Computed values

CoCl₂(10-14) with one added CoCl₂ unit, reaction Co* + 2 Cl* + 2 CO(g) → CoCl2(CO)2(g) at the added Co atom (originally bonded to 4 Cl), in-plane supercell area: 1.49 nm2 by RPBE//r²SCAN+rVV10 (remark: not checked against measurements; another spin state is close in energy; its electronic state is in doubt) -> ΔE_overall per atom removed -1.33 eV
3C-SiC (F-43m), Ca on C's site, charge +2, Ca relaxed off the site, no free-carrier scattering, 1e20 defects/cm³ by PBEsol (partly with r²SCAN force constants) + T-matrix and Boltzmann transport (remark: the same calculation in r2SCAN missed its lab check on dopants that give free carriers; may not be converged in the phonon mesh; from a small supercell, whose images affect the defect strongly) -> lattice thermal conductivity at 300 K with defect scattering from the mass difference only 322 W/(m K)
monoclinic hafnia, Ba-Si pair (Ba_{Hf}–Si_{Hf}), charge -2, atom: O with 1 Si at 1.65 Å, 1 Hf at 2.17 Å and 1 Ba at 2.48 Å, 1.6 Å from the defect by PBEsol ΔSCF on r²SCAN geometries (remark: such values missed their lab check) -> O 1s XPS chemical shift vs. the equivalent site in the defect-free crystal -0.61 eV, O 1s core-level binding energy shift relative to the average over O sites in the perfect crystal -0.85 eV
bare Ni(111) surface, ordered monolayer of the alkyne C12H5F17 (R-C≡CH → RCC* + ½ H2, R = 1H,1H,2H,2H-perfluorodecyl), 2.4 molecules/nm², 1 per cell by optB88-vdW on rev-vdW-DF2 geometries (remark: not checked against measurements; noisy by about 0.05 eV) -> work function Φ of the uncoated substrate 5.39 eV
ordered Mg₀.₁₂₅Zn₀.₈₇₅Se (F-43m, no. 216), substitutional As impurity at the Mg site, atomically ordered alloy by r²SCAN with HSE06 band edges (remark: such peaks were too low in GaN) -> emission peak energy for radiative hole capture in charge state 0 1.03 eV
C on Si's site with added F near the interface of nitrided SiO2 on the polar faces of 4H-SiC, 5.8 Å into 4H-SiC from interface 1, Si face (0001) of 4H-SiC against nitrided SiO₂ by r²SCAN (remark: one site in one model; not checked against measurements) -> energy gained by moving F from an interstitial site 7.3 Å into 4H-SiC to the bound site, E_F at the valence-band edge of 4H-SiC 1.27 eV, binding energy of F (positive for bound) referenced to the F interstitial 7.3 Å deep in 4H-SiC, E_F at midgap of 4H-SiC -0.08 eV, binding energy (bound if positive) versus interstitial F at a depth of 7.3 Å in 4H-SiC, Fermi energy at the CBM of 4H-SiC -0.39 eV
amorphous Ga-Zn oxide (Ga:Zn = 1:1), O atom (bonded to 3 Ga at 1.88 to 1.97 Å), defect-free, quenched sample 8 by LAK on r²SCAN geometries (remark: such values missed their lab check; a learned potential made the glass) -> ¹⁷O quadrupolar coupling constant C_Q 5.95 MHz
gas-phase ligand exchange Ir(Me-amd)(CO)2 + Zn(C2H5)2 → Ir(C2H5)(CO)2 + Zn(Me-amd)(C2H5), Me-amd: N,N'-dimethylacetamidinate by ωB97X-D3(BJ) -> ΔS‡ for the singlet path at 298 K and a pressure of 1 bar, referenced to separated reactants -199.7 J/(mol K), zero-point energy correction to the transition-state enthalpy relative to separated reactants, singlet pathway 1.7 kJ/mol
surface obtained by adding 18.2 N atoms per nm² to bare Cu(111), recoil ejection of N from the surface, outermost N atom with 4 N-Cu bonds to the surface, 6.513 eV recoil along the outward surface normal, 0.66 nm² cell, 0 K, single trajectory by r²SCAN molecular dynamics -> E_kin,⊥ of the N atom at 76.19 fs 0.68 eV
IrSi (Pnma), free-standing 0.81 nm diameter [100] nanowire, 20 atoms per repeat, as Ir10Si10, 300 K, current along the wire by r²SCAN (remark: not checked against measurements; partly reconstructed from the ideal cut; gapped, so only thermal carriers conduct and the value is very unsure) -> ballistic Landauer conductance 0.596 G₀, ballistic Landauer conductance per cross-sectional area G/A 0.0904 ×10¹⁵ S/m², ballistic conductance per unit area normalised by its bulk value 0.480, σ/σ_bulk (same constant τ) 0.371
interstitial O in amorphous In-Ga-Zn oxide (In:Ga:Zn = 5:1:6), at a site where it rests at charge 0 as a peroxide ion, with O bonded to Zn at 1.97 Å, Zn at 1.99 Å, and O bonded to In at 2.15 Å, In at 2.24 Å, Fermi level at the conduction band minimum, against ½O2 by r²SCAN (remark: a learned potential made the glass; not checked against measurements, and a related check on crystals missed; one site in one model; includes a lasting rearrangement of the glass) -> formation energy of the defect in the -2 charge state -0.19 eV
monoclinic ZrO2 (P21/c), Ir on Zr's site, charge +2, spin 3/2, about C1 symmetry, nucleus: Zr with 7 O at 2.03 to 2.42 Å, 3.4 Å from the atom with the most spin by HSE -> spin-up minus spin-down electron count in the atom's Voronoi cell 0.004 electrons, net s-electron spin within the atom's projector augmented-wave sphere 0.002 electrons, net p-electron spin within the atom's projector augmented-wave sphere 0.001 electrons, d-orbital spin population in the atom's PAW sphere 0.001 electrons
a-In–Ga–Zn–O with cation ratio In:Ga:Zn = 4:1:1, O atom (bonded to 1 In, 2 Ga and 1 Zn; 3.85 Å from the defect) at interstitial H (charge -1; as a hydroxyl; nearest metals Zn at 2.4 Å, In at 2.6 Å, In at 2.7 Å, In at 3.0 Å and In at 3.3 Å) by LAK on r²SCAN geometries (remark: such values missed their lab check; a learned potential made the glass; metals trap two of the electrons, and in HSE06 such forms are almost never as stable as charge +1; includes a lasting rearrangement of the glass) -> ¹⁷O quadrupolar coupling constant C_Q 3.02 MHz
interfacial N dangling bond backed by two Si and one Ga, with H added, in Si₃N₄ on the polar faces of GaN, depth 1.4 Å in a-Si₃N₄ from interface 1 with the Ga face (0001) of GaN by r²SCAN (remark: one site in one model; a lower structure may be missing; not checked against measurements) -> binding energy relative to an isolated H atom with the Fermi level at midgap of GaN (positive = bound) 3.66 eV, H binding energy E_b (free-atom reference, positive if bound, E_F at the GaN CBM) 2.48 eV
InGaZnO₄ in the amorphous state, Ga atom (bonded to 5 O; 3.64 Å from the defect) at an O vacancy holding one H (charge -1; as H on metal; the missing O was bonded to 1 In, 2 Ga and 1 Zn; nearest metals Zn at 1.9 Å, Ga at 1.9 Å, In at 2.5 Å, Ga at 2.9 Å and Ga at 3.1 Å) by r²SCAN (remark: not checked against measurements; a learned potential made the glass; it may ionize in a larger cell; metals trap two of the electrons, and in HSE06 such forms are almost never as stable as charge +1; includes a lasting rearrangement of the glass; without the cell's charged background, about 0.2 eV higher per unit of positive charge; with the core hole its sign may differ) -> initial-state gallium 1s core-electron binding energy minus its mean value in the film without defects -0.11 eV, Ga 1s binding energy shift without final-state effects, relative to the same atom in the absence of the defect -0.17 eV
alpha-cristobalite SiO₂ (101) surface carrying 4.9 × 10¹⁴ single silanols/cm², band of the bend of OH bonded to Si and Zr (one mode per cell) at the reacting site after the step Zr-O-H* + HfCl4 → Zr-O-HfCl3* + HCl (earlier: ZrCl4 binds at O-H and loses Cl as HCl, then H2O replaces the grafted group's Cl with OH, releasing HCl (three times)), slab model with a cell area of 1.6 nm² by rev-vdW-DF2 (remark: such values missed their lab check in r2SCAN+rVV10; the product may have lower forms) -> ω_harm 1081 cm⁻¹
gas-phase proton-transfer reaction SiCl(CH₃)₃ + CH₃SH → Si(CH₃)₃(SCH₃) + HCl by ωB97M-V//ωB97X-D3(BJ) -> Eckart tunneling correction factor for the highest transition state at 100 °C 1, Eckart tunneling correction factor for the highest transition state at 200 °C 1, Eckart tunneling correction factor for the highest transition state at 300 °C 1, Eckart tunneling correction factor for the highest transition state at 400 °C 1
amorphous HfO₂ film on amorphous InGaZn₄O₇, O atom (bonded to 1 H at 1.02 Å, 1 Ga at 1.84 Å and 1 Hf at 2.15 Å; bonded to the added H; at the interface) at an O vacancy with added 2 H (charge +4; 1.8 Å into the amorphous HfO2 from the interface) in a stack by HSE (remark: one small model of the interface; includes a wider rearrangement of the stack; the passivant doesn't stay bonded at the defect) -> q_IAO(O) in the ground state -0.80 e
solid Pt(C9H12F6NO2)2 (C9H12F6NO2 has SMILES COCCN=C(C)CC([O-])(C(F)(F)F)C(F)(F)F), molecular crystal (hypothetical), prototype: Pd analogue, space group: P-1, f.u. per primitive cell: 1 by rev-vdW-DF2 (remark: this method missed its lab check on differences between like compounds) -> zero-point energy change on sublimation -5.6 kJ/mol
Ni₂Al₃ (P-3m1, no. 164), vacancy-mediated migration of Mn, on the Al sublattice, in a pair with one Al vacancy by r²SCAN (remark: not checked against measurements) -> binding energy of the solute–vacancy pair (positive values mean binding) 0.00 eV
the reaction COH* → OH* + C* on Si-terminated ZrSi2(021) (axes c < a < b) by r²SCAN+rVV10//rev-vdW-DF2 (remark: the same calculation in rev-vdW-DF2 missed its lab check) -> energy barrier for the surface reaction from the adsorbed initial state 0.38 eV
alpha-aluminum oxide (R-3c, no. 167), Ge-Zn pair (Ge_{Al}–Zn_{Al}), charge -1, spin 1/2, about C3 symmetry, nucleus: O with 3 Al at 1.82 to 1.93 Å and 1 Ge at 2.07 Å, 2.07 Å from the atom with the most spin, mean of 3 alike by HSE (remark: this charge is never the stable one) -> net p-electron spin within the atom's projector augmented-wave sphere 0.088 electrons
SiH2I2 adsorbed on bare In0.5Ga0.5As(110), coverage 0.69 per nm², reacted: split into SiH2I (on As) and I (on In), 1 I-Si bond opened by RPBE-D3//r²SCAN+rVV10 (remark: the same calculation in r2SCAN+rVV10 missed its lab check; the alloy is an ordered stand-in; other products may be lower) -> ΔE_ads, reactive, from the gas phase (exothermic < 0) -1.64 eV
Si–O bond cleavage in Si(OH)F₂-OSiH₃ (a cluster model of SiO₂) by OH⁻ in aqueous solution, 1 extra explicit H2O, etchant concentration 1 mol/L, stepwise via adduct by r²SCAN-D4/SMD//B3LYP-D4 (remark: this method missed its lab check; with so few waters the barrier may be far off) -> activation free energy at 25 °C (largest rise from the reactants or any earlier minimum) 54.2 kJ/mol, log10 of the reaction rate per bond in 1/s from the Eyring equation at 25 °C with 1 M etchant 3.3